DFT results

Task: estimate the optB88-vdW//rev-vdW-DF2 result for the reaction CH3CH(CH3)NH* → CH3CH(CH3)N* + H* on Ni/Si-terminated NiSi(111) (remark: not checked against measurements).
Answer: energy of reaction with all species adsorbed separately -0.36 eV

Task: estimate the r²SCAN+rVV10 result for the reaction PhSH → SPh* + H* (by S-H scission; PhSH = benzenethiol) on a-HfO2 (6.7 OH/nm²) (surface cell area 1.19 nm²) (remark: not checked against measurements; one patch of a glass that a learned potential made).
Answer: reaction energy from the separated reactants to the adsorbed products -1.02 eV

Task: estimate the transition-state theory on optB88-vdW//r²SCAN+rVV10 result for the reaction O-H* + MoCl5 → O-MoCl4* + HCl at a full inhibitor layer of bis(dimethylamino)dimethylsilane (bound by SiMe2(NMe2)2 + H* → SiC4H12N* + C2H7N; 0.7 per nm²) on methylated amorphous SiO2 with 2.8 × 10¹⁴ Si-CH3/cm² and 1.4 × 10¹⁴ OH/cm² (SiOCH model) (10 Pa gas pressure, 1.45 nm² cell) (remark: not checked against measurements; one patch of a glass that a learned potential made; the slab may have a lower form; with estimated vibrations).
Answer: activation energy from the local Arrhenius slope for gaseous product desorption at 400 °C 0.22 eV and log10 k_des (k_des in s⁻¹) for the gaseous product at 400 °C 12.2

Task: estimate the ωB97M-V//ωB97X-D3(BJ) result for the reaction WCl2Br3(g) + e⁻ → WCl2Br2⁺(g) + Br(g) + 2e⁻ (remark: not checked against measurements).
Answer: thermodynamic threshold energy at 0 K 9.97 eV

Task: estimate the r²SCAN+rVV10 result for the reaction Zr-O + H2 → Zr-H + H-O of one molecule with one Zr-O bond in amorphous ZrO2 (at one 2.16 Å bond picked for a low product, with the attacked Zr bonded to 6 O, and the leaving O to 3 Zr at angles of 101° and 102° to the bond) (remark: a learned potential made the glass; other bonds change too; includes a lasting rearrangement of the glass).
Answer: ZPE(pre-reaction complex) − ZPE(free molecule) − ZPE(empty glass) 0.21 eV

Task: estimate the PBE0-D3(BJ)/SMD//B3LYP-D4 result for the aqueous cleavage of the Si-H bond of Si(SiH3)(NH2)(OH)-H (a cluster model of silicon with nitrogen) by HF2⁻ (3 additional explicit water molecules, 1 M etchant, associative mechanism) (remark: this method missed its lab check).
Answer: ΔG(separated reactants → product complex) at 25 °C -88.4 kJ mol⁻¹

Task: estimate the transition-state theory on r²SCAN+rVV10 result for the reaction O-H* + Mo(MeCp)(CO)2(NO) → O-Mo(CO)2(NO)* + MeCpH (Mo(MeCp)(CO)2(NO) = dicarbonyl(methylcyclopentadienyl)(nitrosyl)molybdenum) on a-TiO2 (4.1 OH/nm²) (10 Pa gas pressure, 1.46 nm² cell) (remark: this method missed its lab check on sticking probabilities; one patch of a glass that a learned potential made).
Answer: Arrhenius Ea of the reaction from the adsorbed state at 250 °C 0.96 eV, log10(A / s⁻¹) for the reaction from the adsorbed state at 250 °C 12.8, log10 of the rate constant from the adsorbed state in s⁻¹ at 250 °C 3.5, decadic logarithm of the reverse reaction rate constant, k in s⁻¹, at 250 °C 8.5 and log10 of the reactive sticking coefficient at 250 °C -7.0

Q: What does transition-state theory on HSE06-D3(BJ)//r²SCAN+rVV10 give for the reaction O-H* + Mo(NtBu)2(NMe2)2 → O-Mo(NtBu)(NHtBu)(NMe2)2* (Mo(NtBu)2(NMe2)2 = bis(tert-butylimido)bis(dimethylamido)molybdenum) on OH- and NH-terminated β-Si3N4(0001) (6.0 OH/nm², 6.0 NH/nm²) (10 Pa gas pressure, 1.50 nm² cell) (remark: r2SCAN+rVV10 missed its lab check on sticking probabilities; a lower path may exist; the slab has a lower form; with estimated vibrations)?
A: The log10 of the rate constant from the adsorbed state in s⁻¹ at 250 °C is 5.5.

Task: estimate the GGA-PBEsol result for the band of the C-H stretch of CH2 bonded to C and N (the lower in wavenumber of 2 such; 2 modes per cell) at the reacting site after the step Si-H* + Hf(NEtMe)4 → Si-Hf(NEtMe)3* + HNEtMe on dimerized Si(100) slab (2×1 reconstruction, one terminal H per dimer atom) (1.2 nm² surface cell) (remark: not checked against measurements; the product may have lower forms).
Answer: infrared band strength per cell for out-of-plane polarisation 47 km/mol

Task: estimate the harmonic transition-state theory on rev-vdW-DF2 result for the reaction SiN(C(CH3)(NCH3))(CH3)* → Me-amd* + Si* on Si-terminated NiSi2(111) (Me-amd: N,N'-dimethylacetamidinate) (remark: this method missed its lab check on barriers).
Answer: log10 k_fwd (s⁻¹) at 200 °C 7.7, log10 k_fwd (s⁻¹) at 300 °C 8.8, log10 k_fwd (s⁻¹) at 400 °C 9.5 and log10(k_rev/s⁻¹) at 300 °C, per site at unit coverages 5.6

Q: What does HSE give for the vacancy–Mg complex (V_Zn–Mg_Zn) in zincite (ZnO) (charge 0, spin 1, about C1 symmetry, nucleus: O with 3 Zn at 2.00 to 2.01 Å, 3.66 Å from the atom with the most spin)?
A: The ¹⁷O principal hyperfine coupling constant (smallest in magnitude) is 34.8 MHz, the ¹⁷O HFC principal value Aii (second largest in magnitude) is 35.0 MHz, the largest-magnitude principal value of the ¹⁷O hyperfine tensor is -152 MHz and the core correction A1c to the ¹⁷O Fermi-contact hyperfine coupling is 53.7 MHz.

Task: estimate the scalar-relativistic CCSD(T) result for an isolated pair of neutral He and Sc atoms (lowest electronic state found, relative to the separate atoms) (remark: not checked against measurements).
Answer: V(r = 0.05 Å) 8563.2 eV, V(r = 0.07 Å) 5458.8 eV, V(r = 0.1 Å) 3252.6 eV, V(r = 0.125 Å) 2303.1 eV, V(r = 0.15 Å) 1718.1 eV and V(r = 0.2 Å) 1058.2 eV